First-principles data

formula; space group; system; theory; remark; result
tetragonal Ta-Ag-Cu compound TaAgCu2; P4/mmm, no. 123; -; PBEsol; -; cell volume per atom 14.3 Å3/atom
NbTa2VC2; Pm; -; PET-OMAD-S (machine-learned potential); without LO-TO splitting; maximum zone-center phonon frequency (no LO-TO splitting) 707 cm⁻¹
orthorhombic Ca2SiO4; Pbam, no. 55; -; AM05; -; mh* (harmonic average over directions) 1.892 m0
tetragonal ZrCo2Sb2 (zirconium cobalt antimonide); I4/mmm, no. 139; -; BLYP; -; "average DOS within approximately ±0.2 eV of the Fermi level 0.643 states/eV per atom; spin polarization ratio near the Fermi energy -10.90 %; maximum spin magnetic moment on a single atom 0.606 Bohr magnetons"
cubic SrGeF6; Fm-3m, no. 225; -; r2SCAN; -; ΔEf -3.30 eV/atom
hexagonal VSe (vanadium selenide); P6_3/mmc, no. 194; -1.6% equibiaxial strain in (0001); r2SCAN; not the ground state; "average DOS within approximately ±0.2 eV of the Fermi level 0.081 states/eV per atom; spin polarization ratio near the Fermi energy 46.50 %; maximum spin magnetic moment on a single atom 2.707 Bohr magnetons; total energy per atom referenced to zero strain 4.758 meV per atom; mean in-plane stress σ∥ (positive = tensile) -2.515 GPa"
In2LuAlSe2S4; P1; -; MACE-MPA-0+D3(BJ) (machine-learned potential); -; "transverse wave speed cT in a polycrystalline solid 2.261 km s⁻¹; Debye temperature derived from elastic moduli 270.1 K"
tetragonal V-W compound VW7; P4/mmm, no. 123; -; PBEsol+DMFT; -; "maximum dynamically screened moment of a d shell in the paramagnetic state 0.000 Bohr magnetons; largest equal-time local magnetic moment of any d shell 1.780 Bohr magnetons; quasiparticle mass enhancement factor m*/mb 1.040"
NbNiAg; P63/mmc; -; r2SCAN; -; cell volume per atom 14.9 Å3/atom
HgMg3Te2Se2; Amm2; -; SevenNet-0+D3(BJ) (machine-learned potential); -; compression modulus 43 GPa
hexagonal Hf3Si5 (hafnium silicide); P-62m, no. 189; -; HSE06; -; "average DOS within approximately ±0.2 eV of the Fermi level 0.433 states/eV per atom; single-crystal elastic constant C11 120.5 GPa; single-crystal elastic constant C12 169.7 GPa; single-crystal elastic constant C13 101.0 GPa; single-crystal elastic constant C33 224.9 GPa; single-crystal elastic constant C44 84.62 GPa"
rhombohedral WMoS4 (tungsten molybdenum sulfide); R3m, no. 160; -; r2SCAN; doubtful: it includes the strain energy of another functional's geometry; ΔEf -0.94 eV/atom
BeHg2Se2Te; Imm2; -; HSE06; -; ΔEf -0.43 eV/atom
monoclinic Sn2SiGe2; Cm, no. 8; -; PET-OMat-S (machine-learned potential); -; cell volume per atom 27.8 Å3/atom
Rb4K2Au4BrCl; Imm2; -; PBEsol; -; "mh* (harmonic average over directions) 0.255 m0; maximum zone-centre vibrational frequency of the computational cell 128.3 cm⁻¹; ΔE_mix vs. I4/mmm Rb6Au4BrCl and I4/mmm K6Au4BrCl 3.148 meV per atom"
tetragonal Cs2PoBr5Cl; I4mm, no. 107; -; PBEsol; -; "transverse wave speed cT in a polycrystalline solid 1.139 km s⁻¹; Debye temperature derived from elastic moduli 114.2 K"